Computed values

Valence-band holes in Ba₂LiN₄Re (P2₁/m) was studied in r²SCAN + spin-orbit coupling, where its Seebeck coefficient at 600 K (doping 1e+18 per cm³) equals 778 μV/K, its Seebeck coefficient at 600 K (doping 1e+19 per cm³) equals 579 μV/K, its Seebeck coefficient at 600 K (doping 1e+20 per cm³) equals 381 μV/K and its Seebeck coefficient at 600 K (doping 1e+21 per cm³) equals 182 μV/K. Within r²SCAN+U, MnIn2TiO6 (R3) (at 300 K) is found to have a lattice thermal conductivity of 7.4 W/(m K), an isotopically pure lattice thermal conductivity of 7.4 W/(m K), a lattice thermal conductivity in 100 nm grains of 4.3 W/(m K), a lattice thermal diffusivity of 2.7 mm²/s, an isochoric heat capacity of 2.76 MJ/(m³ K) and a heat capacity weighted anharmonic linewidth percent of frequency of 2.3. Within r²SCAN+rVV10, Ag₂MgSe₄Si (I-42m) (at 300 K) is found to have a lattice thermal conductivity of 0.67 W/(m K), an isotopically pure lattice thermal conductivity of 0.68 W/(m K), a lattice thermal conductivity in 100 nm grains of 0.60 W/(m K), a lattice thermal diffusivity of 0.43 mm²/s, an isochoric heat capacity of 1.55 MJ/(m³ K) and a heat capacity weighted anharmonic linewidth percent of frequency of 7.8. Within r²SCAN+rVV10, TaTe4 (P4/ncc) (at 300 K) is found to have a median speed (heat carriers along the worst direction) of 1.3 km/s and a median lifetime (heat carriers along the worst direction) of 30 ps.